Simulation summary

compound	space group	case	functional	calculated VBM–CBM gap [eV]
RuMnLaP<sub>2</sub>(100) surface	I-4m2, tetragonal	8.0 Å thin film	r2SCAN	0.0